Simulation summary

compound & space group & case & theory & remark & initial-state Se 3d core-level shift ΔE$_{B}$ with respect to the perfect crystal for the atom at 4.0 Å from the defect centre [eV] & initial-state ΔBE(Zn 2p) w.r.t. perfect crystal (one atom at r = 4.1 Å from defect center, 3rd highest value of 3 site types at this r) [eV] & initial-state ΔE$_{B}$(Zn 2p) w.r.t. perfect crystal (one atom at r = 4.1 Å from defect center, 2nd highest value of 3 site types at this r) [eV] & initial-state Zn 2p BE shift vs. pristine bulk (one atom at 4.1 Å from the defect center, highest-valued of 3 distinct environments there) [eV] & initial-state Zn 2p core-level shift ΔE$_{B}$ with respect to the perfect crystal for the atom at 4.2 Å from the defect centre [eV] & initial-state chemical shift of the Zn 2p binding energy with respect to the defect-free host, averaged over 2 atoms located 4.4 Å from the center of the defect [eV] \\
\hline
zinc-blende ZnSe & F-43m & vacancy of Se next to a vacancy of Se, charge +2 & r²SCAN & such values missed their lab check, which had only other elements & 0.92 & 0.41 & 0.95 & 1.04 & 1.16 & 0.43 \\